Calculated properties

| Crystal | Symmetry | System | Functional | Remark | Result |
|---|---|---|---|---|---|
| bare W(110) | - | C atom (in C5H4; bonded to H and 2 C, and to 2 W of the surface; one of 2 alike) of the adsorbed product of the step C5H5* → C5H4* + H* (earlier: Cp is adsorbed alone), coverage 0.88 per nm² | r2SCAN on r2SCAN+rVV10 geometries | the product may have lower forms | Bader charge of C (ground state) -0.34 e; Bader charge of C (with the core hole, counting its charge) -1.30 e; adsorbate's gain of Bader electrons with the core hole (which overstates the charge transfer) 0.77 |
| bare (0001)-oriented β-Si₃N₄ surface | - | C atom (in C12H9Co2O6; bonded to O and Co; C-O 1.14 Å, C-Co 1.77 Å; one of 3 alike) of reacted dicobalt hexacarbonyl tert-butylacetylene (split into C12H9Co2O6 (on N and Si) and H (on N)), surface coverage 0.67 nm⁻² | r2SCAN on r2SCAN+rVV10 geometries | the surface is metastable, as it has a lower form; other products may be lower | Bader charge of C (ground state) 1.00 e; range of the initial-state C 1s shifts over the like atoms (highest less lowest) 0.26 eV |
| bixbyite-phase Y₂O₃ (111) surface after fluorination (3.1 × 10¹⁴ bridging F atoms/cm²) | - | C atom (in C5H7O2; bonded to O and 2 C; one of 2 alike) of reacted acetylacetone (enol) (split into C5H7O2 (on Y) and H (on O)), surface coverage 0.52 nm⁻² | r2SCAN on r2SCAN+rVV10 geometries | other products may be lower; less sure, as electrons probably drifted into a level that the hole pulls down | Bader charge of C (with the core hole, counting its charge) -0.33 e; adsorbate's gain of Bader electrons with the core hole (which overstates the charge transfer) 0.21 |
| clean hexagonal 4H-SiC(112̄0) | - | C atom (bonded to 3 H and C) of intact adsorbed EtOH, surface coverage 0.93 nm⁻² | r2SCAN on r2SCAN+rVV10 geometries | at best metastable, as a reacted form is lower | Bader charge of C (ground state) 0.16 e; Bader charge of C (with the core hole, counting its charge) -1.10 e; adsorbate's gain of Bader electrons with the core hole (which overstates the charge transfer) 0.13 |
| bare Al(111) | - | C atom (in C4H10AlO; bonded to H, O and 2 C) of the adsorbed product of the step AlMe2(OiPr) → AlMe(OiPr)* + Me*, coverage 0.91 per nm² | r2SCAN on r2SCAN+rVV10 geometries | the product may have lower forms | Bader charge of C (ground state) 0.51 e; Bader charge of C (with the core hole, counting its charge) -0.61 e; adsorbate's gain of Bader electrons with the core hole (which overstates the charge transfer) 0.77 |
| an extra C atom in amorphous Ta50C25N25 | - | in one cell, at the highest saddle of the easiest endless path, with nearby atoms C 1.48, Ta 2.05, Ta 2.08, Ta 2.15 Å away | DFT (r2SCAN) | a learned potential made the glass | Bader charge of C -1.12 e; rough partial volume of C 9.2 Å³; largest displacement of a host atom (one of C) 1.37 Å |
| adsorbate-free Ge(100) with buckled Ge-Ge dimers in a p(2×2) arrangement | - | C atom (bonded to 2 F and C, and to Ge of the surface; C-F 1.36 to 1.37 Å, C-C 1.50 Å, C-surface Ge 2.03 Å) of intact adsorbed hexafluorobutadiene, surface coverage 0.78 nm⁻² | r2SCAN on r2SCAN+rVV10 geometries | - | Bader charge of C (ground state) 0.97 e; Bader charge of C (with the core hole, counting its charge) 0.18 e; adsorbate's gain of Bader electrons with the core hole (which overstates the charge transfer) 0.53 |
| clean TiN(100) surface | - | C atom (bonded to 3 H and N) of intact adsorbed HNEtMe, surface coverage 0.86 nm⁻² | r2SCAN on r2SCAN+rVV10 geometries | - | Bader charge of C (ground state) 0.29 e |
| AlN(0001) surface with three F atoms per four surface Al atoms | - | C atom (bonded to 3 H and Si, and to Al of the surface; one of 2 alike) of intact adsorbed SiMe3Cl, surface coverage 1.00 nm⁻² | r2SCAN on r2SCAN+rVV10 geometries | the slab has an unscreened polarization field; at best metastable, as a reacted form is lower; a bond of the surface opens | Bader charge of C (ground state) -1.09 e; Bader charge of C (with the core hole, counting its charge) -1.58 e; adsorbate's gain of Bader electrons with the core hole (which overstates the charge transfer) 0.16 |
| bare Cu(100) slab | - | C atom (in C5H5; bonded to H and 2 C, and to Cu of the surface; one of 4 alike) of reacted MgCp2 (split into C5H5Mg (on Cu) and C5H5 (on Cu)), surface coverage 0.99 nm⁻² | r2SCAN on r2SCAN+rVV10 geometries | other products may be lower | Bader charge of C (ground state) -0.18 e; Bader charge of C (with the core hole, counting its charge) -1.26 e; adsorbate's gain of Bader electrons with the core hole (which overstates the charge transfer) 0.68 |
| bare, distorted (100) surface of cubic TaN | - | C atom (bonded to 2 F and C, and to Ta of the surface; C-F 1.38 to 1.42 Å, C-C 1.53 Å, C-surface Ta 2.27 Å) of intact adsorbed hexafluorobutadiene, surface coverage 0.65 nm⁻² | r2SCAN on r2SCAN+rVV10 geometries | the thin slab distorts; the surface is metastable, as it has a lower form; at best metastable, as a reacted form is lower | Bader charge of C (ground state) 0.83 e; Bader charge of C (with the core hole, counting its charge) 0.16 e; adsorbate's gain of Bader electrons with the core hole (which overstates the charge transfer) 0.68 |
| pristine C54 TiSi₂(001) | - | C atom (bonded to 3 H and N; C-N 1.43 Å) of intact adsorbed W(NtBu)2(NMe2)2, surface coverage 0.64 nm⁻² | r2SCAN on r2SCAN+rVV10 geometries | the thin slab distorts; the surface is metastable, as it has a lower form; partly dissociated, with a bond stretched by over 18%; a bond of the surface opens | Bader charge of C (ground state) 0.38 e; Bader charge of C (with the core hole, counting its charge) -0.76 e; adsorbate's gain of Bader electrons with the core hole (which overstates the charge transfer) 0.58 |
| α-cristobalite SiO2(101) with 4.9 single silanols per nm² | - | C atom (in a molecule with no bond to the surface; bonded to 2 H, N and C) of intact adsorbed HNEtMe, coverage 0.61 per nm² | r2SCAN on r2SCAN+rVV10 geometries | at best metastable, as a reacted form is lower | Bader charge of C (ground state) 0.35 e; Bader charge of C (with the core hole, counting its charge) -0.74 e; adsorbate's gain of Bader electrons with the core hole (which overstates the charge transfer) 0.08 |
| Ru(0001) slab with H adatoms in threefold fcc sites at full monolayer coverage | - | C atom (in C8H21HfO4; bonded to 3 H and C; C-C 1.52 Å; one of 3 alike) of reacted Hf(OEt)4 (turned into C8H21HfO4 (with H from the slab, on Ru)), surface coverage 0.63 nm⁻² | r2SCAN on r2SCAN+rVV10 geometries | other products may be lower | Bader charge of C (ground state) 0.07 e; Bader charge of C (with the core hole, counting its charge) -1.10 e; adsorbate's gain of Bader electrons with the core hole (which overstates the charge transfer) 0.26; range of the initial-state C 1s shifts over the like atoms (highest less lowest) 0.11 eV |
| bare In0.5Ga0.5As(110) | - | C atom (bonded to 3 H and N; one of 4 alike) of intact adsorbed SiMe2(NMe2)2, coverage 0.69 per nm² | r2SCAN on r2SCAN+rVV10 geometries | the alloy is an ordered stand-in | Bader charge of C (ground state) 0.32 e; Bader charge of C (with the core hole, counting its charge) -0.74 e; adsorbate's gain of Bader electrons with the core hole (which overstates the charge transfer) 0.12; range of the initial-state C 1s shifts over the like atoms (highest less lowest) 0.37 eV |
| bare Ir(111) slab | - | C atom (bonded to 3 H and C) of intact adsorbed HNEtMe, surface coverage 0.98 nm⁻² | r2SCAN on r2SCAN+rVV10 geometries | - | Bader charge of C (ground state) -0.06 e; Bader charge of C (with the core hole, counting its charge) -1.12 e; adsorbate's gain of Bader electrons with the core hole (which overstates the charge transfer) 0.35 |
| clean monoclinic HfO₂(1̄11) surface | - | C atom (in C4H9O; bonded to O and 3 C) of reacted tBuOH (split into C4H9O (on Hf) and H (on O)), surface coverage 0.76 nm⁻² | r2SCAN on r2SCAN+rVV10 geometries | other products may be lower | Bader charge of C (ground state) 0.62 e; Bader charge of C (with the core hole, counting its charge) -0.49 e; adsorbate's gain of Bader electrons with the core hole (which overstates the charge transfer) 0.18 |
| hydroxyl-terminated α-Al₂O₃(0001) at a bridging OH coverage of 15.3 nm⁻² | - | C atom (in a molecule with no bond to the surface; bonded to 3 C) of intact adsorbed benzaldehyde, surface coverage 0.73 nm⁻² | r2SCAN on r2SCAN+rVV10 geometries | less sure, as electrons probably drifted into a level that the hole pulls down | Bader charge of C (with the core hole, counting its charge) -1.24 e; adsorbate's gain of Bader electrons with the core hole (which overstates the charge transfer) 0.14 |
| additional C atom in a-W₄N | - | in one cell, at the highest saddle of the easiest endless path, with nearby atoms W 1.94, W 1.96, W 2.22, W 2.28, W 2.30 Å away | DFT (r2SCAN) | a learned potential made the glass | Bader charge of C -1.50 e; rough partial volume of C 10.0 Å³; largest displacement of a host atom (one of W) 0.56 Å |
| bare Ag(111) slab | - | C atom (in C2H5; bonded to 2 H and C, and to Ag of the surface) of the adsorbed product of the step ZnEt2 → ZnEt* + Et*, surface coverage 0.87 nm⁻² | r2SCAN on r2SCAN+rVV10 geometries | the product may have lower forms | Bader charge of C (ground state) -0.17 e; Bader charge of C (with the core hole, counting its charge) -1.09 e; adsorbate's gain of Bader electrons with the core hole (which overstates the charge transfer) 0.77 |
| clean Si(111)(2×2), adatom–rest-atom model | - | C atom (bonded to H and 2 C; C-C 1.34 to 1.48 Å; one of 2 alike) of intact adsorbed aniline, surface coverage 0.65 nm⁻² | r2SCAN on r2SCAN+rVV10 geometries | the real surface's full reconstruction is left out | Bader charge of C (ground state) -0.02 e; range of the initial-state C 1s shifts over the like atoms (highest less lowest) 0.06 eV |
| clean Cu₂O(111) surface | - | C atom (in C4H10AlO; bonded to 3 H and C) of reacted AlMe2(OiPr) (split into C4H10AlO (on Cu and O) and CH3 (on O)), surface coverage 0.81 nm⁻² | r2SCAN on r2SCAN+rVV10 geometries | another termination may be more stable; the surface is metastable, as it has a lower form; includes a rearrangement of the slab; other products may be lower | Bader charge of C (ground state) 0.05 e; Bader charge of C (with the core hole, counting its charge) -1.10 e; adsorbate's gain of Bader electrons with the core hole (which overstates the charge transfer) 0.15 |
| clean InP(110) surface | - | C atom (bonded to O and 2 C, and to P of the surface) of intact adsorbed hexafluoroacetylacetone (enol), surface coverage 0.68 nm⁻² | r2SCAN on r2SCAN+rVV10 geometries | - | Bader charge of C (ground state) 0.42 e; Bader charge of C (with the core hole, counting its charge) -0.60 e; adsorbate's gain of Bader electrons with the core hole (which overstates the charge transfer) 0.62 |
| hexagonal La₂O₃(0001) hydroxylated to 10.0 OH groups/nm² | - | C atom (in C4H12N2Ti; bonded to 3 H and N; one of 4 alike) of the adsorbed product of the step O-H* + O-Ti(NMe2)3* → (O)2Ti(NMe2)2* + HNMe2 (earlier: Ti(NMe2)4 binds at O-H and loses NMe2 as HNMe2), surface coverage 0.83 nm⁻² | r2SCAN on r2SCAN+rVV10 geometries | one of several forms of this termination; the surface is metastable, as it has a lower form; the product may have lower forms; a little less sure, as it converged slowly | Bader charge of C (with the core hole, counting its charge) -0.74 e; adsorbate's gain of Bader electrons with the core hole (which overstates the charge transfer) 0.15 |
| bare Ni(111) | - | C atom (in C2H5S; bonded to 3 H and C) of reacted EtSH (split into C2H5S (on Ni) and H (on Ni)), coverage 1.20 per nm² | r2SCAN on r2SCAN+rVV10 geometries | other products may be lower; the hole is probably overscreened in this small cell | Bader charge of C (with the core hole, counting its charge) -1.13 e; adsorbate's gain of Bader electrons with the core hole (which overstates the charge transfer) 0.48 |
| AlRu | No. 221 | carbon at an interstitial site (Cᵢ), CsCl-type structure, 108-site supercell | DFT (r2SCAN) | - | Bader charge of C -1.53 e; shortest C-Al distance 1.93 Å; coordination number of C 6; relaxation volume 8.6 Å³; lowest principal value of the elastic dipole tensor 8.6 eV; middle principal value of the elastic dipole tensor 8.6 eV |
| monoclinic ZrO₂ | - | complex of a carbon-on-oxygen substitution and a gallium-on-zirconium substitution (CO–GaZr), charge +3, on the O site with 3 Zr at 2.05 to 2.16 Å, atom: C with 2 O at 1.28 Å and 1 Ga at 1.92 Å, part of the defect | DFT (r2SCAN) | - | Bader charge of C (ground state) 1.30 e |
| bare zinc-blende ZnS(110) | - | C atom (bonded to O and 2 C; one of 2 alike) of intact adsorbed acetylacetone (enol), surface coverage 0.82 nm⁻² | r2SCAN on r2SCAN+rVV10 geometries | less sure, as electrons probably drifted into a level that the hole pulls down | Bader charge of C (with the core hole, counting its charge) -0.34 e; adsorbate's gain of Bader electrons with the core hole (which overstates the charge transfer) 0.42 |
| Si₀.₅Ge₀.₅(100) with OH and H coadsorbed at the Si and Ge sites, respectively, of every dimer, on alternate sides of the row | - | C atom (in C2H5; bonded to 3 H and C) of reacted AlEt3 (split into C4H11AlO (with OH from the slab, with no bond to the surface) and C2H5 (on Si)), surface coverage 0.82 nm⁻² | r2SCAN on r2SCAN+rVV10 geometries | one random arrangement of the alloy; other products may be lower | Bader charge of C (ground state) 0.03 e; Bader charge of C (with the core hole, counting its charge) -1.09 e; adsorbate's gain of Bader electrons with the core hole (which overstates the charge transfer) 0.19 |
| V₂N | No. 162 | carbon at an interstitial site (Cᵢ), another low-energy site, C takes the site of one N and kicks it out, C with 6 V neighbors and 0.02 Å from the nearest ideal N site, host N off-lattice | DFT (r2SCAN) | - | Bader charge of C -1.86 e; Bader volume of C 10.5 Å³ |
| MoSi2 | I4/mmm | cleavage through a sheet of C on Si sites in the (001) plane, C11b structure, 2.44 C per nm² or 1 per 4 primitive cells of the plane, neutral cell, cut between atomic planes 1.33 Å apart, with Si outermost on both sides, with C on the relaxed surface after cleaving | DFT (r2SCAN) | - | Bader charge of C -1.60 e; shortest C-Si distance 1.894 Å; height of C above the outermost host atom -0.84 Å |
| clean MgO(100) surface | - | C atom (bonded to 3 H and Si; one of 2 alike) of intact adsorbed SiMe2(NMe2)2, surface coverage 0.71 nm⁻² | r2SCAN on r2SCAN+rVV10 geometries | - | Bader charge of C (ground state) -0.78 e; Bader charge of C (with the core hole, counting its charge) -1.41 e; adsorbate's gain of Bader electrons with the core hole (which overstates the charge transfer) 0.10 |